DFT results

* Cl5In2K3 (No. 139): TPSS conduction-band effective mass 0.40 m₀
* Ba2Al2O5 (C2/m): EV93 conduction-band effective mass 0.79 m₀
* Cd3S6Se2Zn5 (No. 156): hybrid DFT (HSE06) conduction-band effective mass 0.18 m₀
* Cl4F2K2Si (No. 12): WC conduction-band effective mass 0.77 m₀
* CdMgTe3Zn (No. 9): PBEsol+D3 conduction-band effective mass 0.11 m₀
* HfK2SeSnTe3 (No. 6): DFT (r2SCAN) (remark: doubtful) conduction-band effective mass 0.54 m₀
* S2SnSr (No. 8): MN15-L conduction-band effective mass 0.18 m₀
* GeO7SiSnZr (No. 1): optB88-vdW (remark: doubtful) conduction-band effective mass 1.69 m₀
* F6PbPt (No. 148): N12 conduction-band effective mass 1.40 m₀
* CsRbS4Y2 (No. 187): BEEF-vdW conduction-band effective mass 0.59 m₀
* AsNa3Se4 (No. 217): TASK conduction-band effective mass 0.56 m₀
* MgO3Si (No. 72): DFT (r2SCAN) conduction-band effective mass 0.50 m₀
* AgBC4PN3 (R3m): PBEsol+D3(BJ) (remark: doubtful) conduction-band effective mass 3.30 m₀
* AlInN4Sc2 (No. 10): DFT (r2SCAN) conduction-band effective mass 0.53 m₀
* Bi2CaS4 (No. 12): DFT (PBEsol) conduction-band effective mass 0.29 m₀
* BrCl2Cs (No. 166): vdW-DF2 conduction-band effective mass 1.09 m₀
* H6O2ICl (R3m): DFT (LDA) (remark: doubtful: it relaxed to a cell whose proportions differ from the given one's by over 8%) conduction-band effective mass 1.21 m₀
* BaSrPb2Br8 (P-1): DFT (LDA) (remark: doubtful) conduction-band effective mass 0.53 m₀
* GaInS2Se (No. 8): HLE17 conduction-band effective mass 0.29 m₀
* F5InK2 (No. 123): hybrid DFT (HSE06) conduction-band effective mass 0.62 m₀
* C3GeSi3Sn (No. 8): TASK conduction-band effective mass 0.23 m₀
* CuAuAl2O4 (P-6m2), 1 + 1 superlattice: DFT (PBEsol) conduction-band effective mass 0.67 m₀
* Cd3ZnS2Te2 (Pmm2): DFT (PBEsol) conduction-band effective mass 0.07 m₀
* AlPS3Se (No. 1): DFT (LDA) conduction-band effective mass 0.81 m₀
* AgCs5O2Te (No. 123): PBEsol+U conduction-band effective mass 0.48 m₀
* BaN2Ti (No. 129): DFT (PBEsol) (remark: doubtful) conduction-band effective mass 0.22 m₀
* LaLuO3 (P-6m2): DFT (PBEsol) conduction-band effective mass 0.50 m₀
* BaSn2Te3 (No. 164): TM conduction-band effective mass 0.19 m₀
* BrClN (No. 2): rVV10 (remark: doubtful) conduction-band effective mass 1.29 m₀
* BrCl2Cs2I3Pb2 (No. 38): DFT (PBEsol) conduction-band effective mass 0.18 m₀
* F6GaGeTl (No. 143): DFT (r2SCAN) conduction-band effective mass 1.07 m₀
* CsScO2 (P63/mmc): DFT (PBEsol) conduction-band effective mass 0.44 m₀